Calculated properties

Within r²SCAN, the (121) surface of BeCr2O4 (Pnma) is found to have an ionization potential (IP) of 5.29 eV. tetragonal Sc2Pt3Bi (P4/mmm) was studied in r²SCAN, where its ρ_calc equals 12.81 g/cc, its cohesive energy of the solid equals 5.53 eV per atom and its DOS(E_F) equals 0.313 per eV per atom. hexagonal KAgTe (P63/mmc) was studied in r2SCAN+rVV10, where its enthalpy of formation equals -0.74 eV per atom. hexagonal ytterbium trialuminide (P63/mmc) was studied in r²SCAN, where its ρ_calc equals 5.64 g/cc, its formation energy with respect to competing phases equals 9 meV per atom, its cohesive energy of the solid equals 3.58 eV per atom and its DOS(E_F) equals 0.47 per eV per atom. Experiment gives YbAl3 (Pm-3m) a density of 5.683 g/cm³ (X-ray density).